Simulation summary

Crystal	Space group	Case	Functional	Remark	Result
bare Mo(110)	-	W atom (in C5O5W; bonded to 5 C, and to 2 Mo of the surface) of the adsorbed product of the step W(CO)6 → W(CO)5* + CO*, coverage 0.89 per nm²	r2SCAN ΔSCF on r2SCAN+rVV10 geometries	its lab check passed, but had no case like this; its calibration, in a metal, may not carry over; the product may have lower forms; less sure for a transition metal in a compound	binding energy Eb of the tungsten 4f7/2 level with respect to the Fermi energy after calibration to one experimental line 31.19 eV
splitting of chemisorbed SiCl3I into adsorbed SiCl2I and a chlorine adatom on Si-terminated TaSi2(10-12)	-	-	rev-vdW-DF2	this method missed its lab check	energy barrier for the surface reaction from the adsorbed initial state 0.41 eV; transition-state energy relative to the gas-phase reactant -0.08 eV
6R-calcium disilicide	R-3m	r2SCAN structure	LAK	-	product of bulk resistivity and electron mean free path for current along a, with constant mean free path 43.2 ×10⁻¹⁶ Ω m²; ρ₀λ product along c (constant mean free path approximation) 89.9 ×10⁻¹⁶ Ω m²; ratio λ/⟨σ⟩ of mean free path to direction-averaged conductivity (constant λ) 52.2 ×10⁻¹⁶ Ω m²
gas-phase dissociative electron attachment e⁻ + BMe2F → BMeF + CH3⁻	-	-	r2SCAN-D4//ωB97X-D3(BJ)	not checked against measurements	0 K thermochemical limit for the reaction 4.32 eV
monoclinic HfO2	P21/c	interstitial W, charge -3, spin 1/2, about C1 symmetry, nucleus: Hf with 7 O at 2.10 to 2.27 Å and 1 W at 2.57 Å, 2.57 Å from the atom with the most spin	PBEsol on HSE06 geometries	this charge is never the stable one	Voronoi atomic spin population ρ 0.148 electrons
free pair of neutral vanadium and mercury atoms	-	lowest electronic state found, classical scattering by the repulsive part of the potential, by centre-of-mass energy	scalar-relativistic CCSD(T)	not checked against measurements	transport cross section at 100 eV 4.64 Å²
tetragonal rutile tin dioxide	-	nearest-neighbor Ta_{Sn}–Ga_{Sn} pair, charge 0, atom: O with 1 Ta at 1.93 Å, 1 Sn at 2.08 Å and 1 Ga at 2.16 Å, 1.9 Å from the defect	PBEsol ΔSCF on r2SCAN geometries	such values missed their lab check	ΔEB(O 1s) relative to the perfect crystal -0.02 eV
(0001) face of wurtzite-structure ZnO after hydroxylation, carrying 5.6 OH bridges per nm²	-	surface Zn atom (bonded to 5 O; 1.1 Å below the adsorbate-free surface's top heavy atom; one of 2 alike) beside intact adsorbed MeOH, coverage 0.92 per nm²	r2SCAN ΔSCF on r2SCAN+rVV10 geometries	the slab has an unscreened polarization field; a bond of the surface opens	relaxation contribution to the Zn 2p3/2 chemical shift with respect to the substrate peak 0.45 eV
gas-phase reaction ZnEt2 + H2S → ZnEt(SH) + C2H6	-	-	transition-state theory on ωB97M-V//PBE0-D3(BJ)	not checked against measurements; the barrier from the reactants' complex may be much higher	log10 of the effective first-order rate constant in s⁻¹ for 100 Pa of coreactant at 200 °C -5.9; log10 of the effective first-order rate constant in s⁻¹ for 100 Pa of coreactant at 300 °C -4.4; log10 of the effective first-order rate constant in s⁻¹ for 100 Pa of coreactant at 400 °C -3.4
4H-silicon carbide	-	nearest-neighbor Vac_{C}–Ge_{Si} pair, 4H polytype, charge +1, spin 1/2, on the hexagonal site of Si and the quasi-cubic site of C, about Cs symmetry, nucleus: C with 3 Si at 1.87 to 1.88 Å and 1 Ge at 1.95 Å, 3.75 Å from the atom with the most spin, mean of 2 alike	r2SCAN on HSE06 geometries	in a test radical the isotropic part was over 25% off the all-electron value	A_iso(¹³C) 26.9 MHz; ¹³C anisotropic hyperfine parameter b (A∥ = a + 2b) 4.24 MHz
reaction Ru(tmm)(CO)3* + O* → Ru(CO)3* + CH2C(CH2)CH2O* on Ru(0001)	-	tmm: trimethylenemethane	RPBE//rev-vdW-DF2	this method puts whole depositions too far uphill	energy change of the surface reaction, each species adsorbed on its own 0.29 eV
activated complex of the gas-phase reaction in which SiH4 silylates Ti(CH3)Cl3 to yield Ti(SiH3)(CH3)Cl2 and HCl	-	singlet path	ωB97X-D3(BJ)	-	interatomic distance R(Ti-Cl) of the cleaving bond 2.53 Å; Ti–Cl Mayer BO (bond being broken) 0.54; interatomic distance R(H-Si) of the cleaving bond 2.03 Å; H–Si Mayer BO (bond being broken) 0.15; distance between the Ti and Si atoms of the bond being made 2.61 Å; BO_Mayer(Ti–Si) of the forming bond 0.78
amorphous InGaO_x (In/Ga = 3/1)	-	In atom (neighbours O at 2.11, 2.13, 2.16, 2.23 and 2.26 Å; nearest metal In at 3.24 Å; 2.22 Å from the defect) with the most spin in its sphere at an O vacancy (charge +1; the missing O was bonded to 4 In; nearest metals In at 2.2 Å, In at 2.3 Å, In at 2.3 Å, In at 2.4 Å and In at 3.6 Å)	LAK on r2SCAN geometries	a learned potential made the glass; it may ionize in a larger cell; this form is never the stable one in HSE06	site-projected s spin magnetisation (PAW sphere) 0.032 electrons; p-orbital spin population in the atom's PAW sphere 0.025 electrons; d-projected spin population within the atomic PAW sphere 0.006 electrons
NO adlayer on the Sc/Si-terminated ScSi(010) surface (c < a < b)	-	1.16 nm² cell	harmonic free energies on optB88-vdW//rev-vdW-DF2	not checked against measurements; rough, and ignores reactions; a lower bound, as no denser layer was counted	equilibrium adlayer density at 200 °C in 10 Pa NO 8.6 per nm²; equilibrium adlayer density at 300 °C in 10 Pa NO 8.6 per nm²; equilibrium adlayer density at 400 °C in 10 Pa NO 8.6 per nm²
wurtzite AlN	P63mc	Be on Al's site, in its lowest form at each charge	DD-r2SCAN	not checked against measurements	Ω_rel at q = 0 -1.7 Å3; biaxial strain coefficient of the formation energy, (001) plane, tensile strain positive, charge state q = 0 68 meV/%; slope of defect formation energy vs. axial tensile strain, uniaxial stress in the [100] direction, q = 0 24 meV/%
protolytic elimination of HCl from BCl3 + HCOOH to form BCl2OCHO in the gas phase	-	-	ωB97X-D3(BJ)	-	ΔS‡ (298 K, 1 bar, singlet path, vs. separated reactants) -165.6 J/(mol K); zero-point energy correction to the activation enthalpy from separated reactants (singlet pathway) -6.0 kJ mol⁻¹